DFT results

1. non-crystalline InGaZnO4 formed by cooling at 3 kelvin per picosecond, Zn atom (with a share of the trapped electrons; neighbours O at 2.07, 2.12 and 2.16 Å; nearest metal Ga at 2.61 Å; 1.68 Å from the defect) at an O vacancy holding one H (charge -1; as H on metal; the missing O was bonded to 2 Ga and 1 Zn; nearest metals Ga at 1.6 Å, Zn at 1.7 Å, Ga at 2.1 Å, Ga at 3.1 Å and Zn at 3.5 Å): r2SCAN (remark: such values missed their lab check; a learned potential made the glass; it may ionize in a larger cell; metals trap two of the electrons, and in HSE06 such forms are almost never as stable as charge +1; the sign means little, as η is near 1) ⁶⁷Zn quadrupolar coupling constant C_Q -16.0 MHz, EFG tensor asymmetry 0.92